DFT results

V₄Au₂C₃ (0001) in R-3m / r2SCAN / work function: 4.99 eV
HfGe in P6₃/mmc / r2SCAN / density: 10.29 g/cm³ / energy above competing phases: 51 meV/atom / cohesive energy: 5.76 eV/atom / states at Fermi level: 0.25 per eV per atom
Cs₂CuVTe₄ in Fddd / r2SCAN / electronic permittivity by r2SCAN: 7.02
perovskite ZnGeO₃ in Pnma / HSE06 / complexity factor of the electrons in HSE06: 1 / electron mass in HSE06, in the lightest direction: 0.26 mₑ / electron mass in HSE06, in the heaviest direction: 0.28 mₑ / assured complexity factor of the electrons in HSE06: 1 / assured density-of-states mass of the electrons in HSE06: 0.27 mₑ / least vertical distance from the electrons' band to the next, near its edge, in HSE06, up to 5 eV: 3.03 eV
Mo₂Si₂Te₇ in C2 / r2SCAN+rVV10 / magnetic moment: 0.00 μB per atom
Zr2VAl3 in R-3m / r2SCAN / formation energy: -0.53 eV per atom
TiInB in Cmmm / r2SCAN / density: 6.22 g/cm³ / cohesive energy: 5.01 eV/atom / states at Fermi level: 0.296 per eV per atom
Sr₇Sn₂₃Sb₂O₃₂ (010) in P1 / r2SCAN (remark: may be polar) / surface energy: 0.35 J/m²